Q: What does r²SCAN give for CaMgLaGa [#216]?
A: The heat of formation is -0.35 eV/atom.

Task: estimate the rVV10 result for BeInAlTe$_{4}$ [#82] (remark: doubtful: it includes the strain energy of another functional's geometry).
Answer: heat of formation -0.32 eV/atom

Task: estimate the r²SCAN+rVV10 result for Lu2BrClI4 [Pm] (remark: doubtful: it includes the strain energy of another functional's geometry).
Answer: heat of formation -1.96 eV/atom

Q: What does GGA-PBEsol give for MgCdZnO3 [P21/m]?
A: The heat of formation is -1.69 eV/atom.

Task: estimate the PET-MAD-S 1.6 (machine-learned potential) result for Ca6SeSTe4 [C2/m, #12].
Answer: heat of formation -2.07 eV/atom

Task: estimate the SevenNet-l3i5 (machine-learned potential) result for BaAu$_{2}$O$_{4}$ [#88].
Answer: heat of formation -1.05 eV/atom

Task: estimate the r²SCAN result for SrCuPb [#109].
Answer: heat of formation -0.35 eV/atom

Task: estimate the PET-OMAD-S (machine-learned potential) result for Ta2NbMo3 [R-3m].
Answer: heat of formation 0.04 eV/atom

Q: What does r²SCAN+D4 give for B$_{2}$NP [#115]?
A: The heat of formation is -0.40 eV/atom.

Task: estimate the mBEEF result for TiPtAuZn [#119] (remark: doubtful: it includes the strain energy of another functional's geometry).
Answer: heat of formation -0.64 eV/atom

Q: What does BLYP give for InTa$_{3}$B$_{8}$ [#191]?
A: The heat of formation is -0.31 eV/atom.

Q: What does GGA-PBEsol give for AgInAt$_{4}$ [#82]?
A: The heat of formation is -0.44 eV/atom.